When AlBNAs (R3m) is calculated with PBE+rVV10L, the bulk modulus is 147 GPa.
We ran PBE on body-centered cubic Nb and found that its bulk modulus is 171 GPa. Experiment gives it a bulk modulus of 171 GPa (isothermal, K' fixed at ultrasonic value, high-pressure X-ray diffraction).
When HfPtSi (F4̄3m) (+0.75% (111) biaxial strain) is calculated with PBEsol, the bulk modulus is 168 GPa.
We ran PET-OMAD-S (machine-learned potential) on wurtzite GaN (P6₃mc) and found that its bulk modulus is 182 GPa. Experimentally, it has a bulk modulus of 188 GPa (hexagonal).